r²SCAN predicts that β-Rb<sub>2</sub>C<sub>2</sub>O<sub>4</sub> has a net magnetic moment μ of 0.0 μB per atom.
r2SCAN+rVV10 predicts that AuRbCs<sub>2</sub>F<sub>6</sub> (I4/mmm) has a net magnetic moment μ of 0.0 μB per atom.